When Lu<sub>12</sub>Y<sub>11</sub>MoO<sub>26</sub>(O<sub>2</sub>)<sub>11</sub>(010) surface (Cm) is calculated with r2SCAN, the surface energy γ is 1.43 J m-2.